Simulation summary

OFR2 predicts that Au substituting for Ag in Zr5AgSn3 [P63/mcm] (1 in 4) (remark: doubtful: it includes the strain energy of another functional's geometry) has a substitution energy of -0.9 eV.

LDA gives the (010) surface of PbSnSTe [Cm] (10.7 Å film) an ionization potential (IP) of 4.7 eV.

HSE06 predicts that antimony on the molybdenum site in TiMoS2Te2 [No. 187] (1 out of 4) has a mean density of states in a window of roughly ±0.4 eV centred on E_F of 0.277 states/eV per atom.

r²SCAN predicts that K2IrO4 [No. 12] has a mean density of states in a window of roughly ±0.4 eV centred on E_F of 0.357 states/eV per atom and an electron spin polarization in an energy window around E_F of 72.33 %.